Computed values

Calculations on the reaction [C4H10O3P]* + Mo(PhEt)2 → [C4H10O3P]Mo(PhEt)* + PhEt (Mo(PhEt)2 = bis(ethylbenzene)molybdenum) at a full inhibitor layer of butylphosphonic acid (bound by BuPO3H2 → PC4H10O3* + ½ H2; 5.4 per nm²), less one molecule per cell, on W (110), bare (1.48 nm² supercell, gas pressure 10 Pa) with transition-state theory on optB88-vdW//r2SCAN+rVV10 (remark: not checked against measurements; from a constrained structure, not a true saddle; the reference layer relaxed to a lower form; with estimated vibrations) yield a log10 of the rate constant of the reaction from the adsorbed state in s⁻¹ (250 °C) of -18.2.
With transition-state theory on optB88-vdW//r2SCAN+rVV10, we obtain for the reaction O-[C3H9Si]* + MoO2Br2 → O-MoO2Br* + [C3H9Si]Br at a full inhibitor layer of (dimethylamino)trimethylsilane (bound by SiMe3(NMe2) + H* → SiC3H9* + C2H7N; 2.7 per nm²), less one molecule per cell, on amorphous Al₂O₃ surface with an OH density of 7.2 nm⁻² (1.11 nm² supercell, gas pressure 10 Pa) (remark: not checked against measurements; one patch of a glass that a learned potential made; the slab has a lower form; with estimated vibrations) a log10 of the rate constant of the reaction from the adsorbed state in s⁻¹ (400 °C) of 1.1.
Calculations on the reaction O-H* + HfCp(NMe2)3 → O-Hf(C5H5)(NMe2)2* + HNMe2 (HfCp(NMe2)3 = (cyclopentadienyl)tris(dimethylamido)hafnium) at a full inhibitor layer of methanesulfonic acid (bound by MeSO3H + OH* → CH3SO3* + H2O; 3.4 per nm²) on amorphous SiO₂ surface with an OH density of 4.1 nm⁻² (1.45 nm² supercell, gas pressure 10 Pa) with transition-state theory on ωB97M-V//r2SCAN+rVV10 (remark: not checked against measurements; from a constrained structure, not a true saddle; one patch of a glass that a learned potential made; the slab has a lower form; with estimated vibrations) yield a log10 of the rate constant of the reaction from the adsorbed state in s⁻¹ (250 °C) of -8.5.
Calculations on the reaction [C2F3O2]* + MoO2Cl2 → Cl* + [C2F3O2]MoO2Cl at a full inhibitor layer of CF3COOH (bound by CF3COOH + NH2* → C2O2F3* + NH3; 3.4 per nm²), less one molecule per cell, on non-crystalline Si₃N₄ with 4.3 surface NH₂ and 4.3 surface NH per square nanometer (1.16 nm² supercell, gas pressure 10 Pa) with transition-state theory on ωB97M-V//r2SCAN+rVV10 (remark: not checked against measurements; its edge-sharing tetrahedra may be unusually reactive; one patch of a glass that a learned potential made; the slab has a lower form; with estimated vibrations) yield a log10 of the rate constant of the reaction from the adsorbed state in s⁻¹ (400 °C) of -1.5.
Calculations on the reaction Ru(chd)(CO)3 → Ru(chd)(CO)3* (between the inhibitors; Ru(chd)(CO)3 = tricarbonyl(1,3-cyclohexadiene)ruthenium) at a full inhibitor layer of butanal (bound by butanal → C4H7O* + ½ H2; 3.8 per nm²), less one molecule per cell, on Ru (0001), bare (1.57 nm² supercell, gas pressure 10 Pa) with transition-state theory on rev-vdW-DF2//r2SCAN+rVV10 (remark: not checked against measurements; from a constrained structure, not a true saddle; the inhibitors move aside, over an unknown barrier; the top may be a constrained point on the way into the layer; with estimated vibrations) yield a log10 of the rate constant of the reaction from the adsorbed state in s⁻¹ (250 °C) of 6.5.
With transition-state theory on HSE06-D3(BJ)//r2SCAN+rVV10, we obtain for the reaction O-H* + Hf(OtBu)4 → O-Hf(OtBu)3* + tBuOH (Hf(OtBu)4 = tetrakis(tert-butoxo)hafnium) at a full inhibitor layer of ethanol (bound by EtOH + OH* → C2H5O* + H2O; 5.9 per nm²) on amorphous HfO₂ surface with an OH density of 6.7 nm⁻² (1.19 nm² supercell, gas pressure 10 Pa) (remark: not checked against measurements; a lower path may exist; crowded by its periodic images; from a constrained structure, not a true saddle; one patch of a glass that a learned potential made; with estimated vibrations) a log10 of the rate constant of the reaction from the adsorbed state in s⁻¹ (250 °C) of -46.2.
Calculations on the reaction O-H* + Ru(tmm)(CO)3 → O-Ru(CO)3(tmm·H)* (Ru(tmm)(CO)3 = tricarbonyl(trimethylenemethane)ruthenium) at a full inhibitor layer of butylphosphonic acid (bound by BuPO3H2 + OH* → PC4H10O3* + H2O; 3.4 per nm²) on amorphous TiO₂ surface with an OH density of 4.1 nm⁻² (1.46 nm² supercell, gas pressure 10 Pa) with transition-state theory on HSE06-D3(BJ)//r2SCAN+rVV10 (remark: not checked against measurements; from a constrained structure, not a true saddle; one patch of a glass that a learned potential made; with estimated vibrations) yield a log10 of the rate constant of the reaction from the adsorbed state in s⁻¹ (250 °C) of -44.6.